DFT results

crystal & space group & method & rigidity modulus [GPa] & modulus of elasticity in tension [GPa] \\
\hline
MgAl10O16 & R3m & r²SCAN & 113 & 287 \\
LiGaTeS & #24 & r²SCAN+rVV10 & 20 & 51 \\
SrGa2N2 & R-3m & r²SCAN & 87 & 210 \\
HfZrO & #31 & r²SCAN & 111 & 275 \\
CaTaB4 & Pbam & r²SCAN & 153 & 360 \\
Na$_{2}$FeF$_{5}$ & #15 & r²SCAN+U & 18 & 47 \\
TaCo$_{2}$Al$_{5}$ & #139 & r²SCAN & 117 & 283 \\
In$_{2}$AlAsSe$_{3}$ & #1 & r²SCAN+rVV10 & 22 & 55 \\
NdHfSbO$_{6}$ & #149 & r²SCAN & 66 & 173 \\
Na$_{2}$LiTiF$_{6}$ & #14 & r²SCAN+U & 25 & 65 \\
LiMoN$_{2}$ & #160 & r²SCAN & 81 & 209 \\
Ca3WO6 & P21/c & r²SCAN & 70 & 178 \\
Y$_{3}$Cu$_{2}$Ga & #164 & r²SCAN & 36 & 93 \\
weberite-type Ba$_{2}$U$_{2}$O$_{7}$ & - & r²SCAN+U & 54 & 138 \\
Mg$_{2}$ZnTe$_{3}$ & #44 & r²SCAN+rVV10 & 16 & 42 \\
Sr$_{6}$Nb$_{2}$O$_{11}$ & #1 & r²SCAN+rVV10 & 50 & 129 \\